Calculated properties

GaZnPdIr2FeTi2 (space group I2_12_12_1, #24) by HSE06 (remark: doubtful: it includes the strain energy of another functional's geometry) → energy of mixing from Ti2FeIr2PdZn2 and Ti2FeIr2PdGa2 in the P-4m2 structure -66.39 meV/atom
Ga3ZnPd2Ir4Fe2Ti4 (space group Fmm2, #42) by BLYP (remark: doubtful: it includes the strain energy of another functional's geometry) → energy of mixing from Ti2FeIr2PdZn2 and Ti2FeIr2PdGa2 in the P-4m2 structure -11.27 meV/atom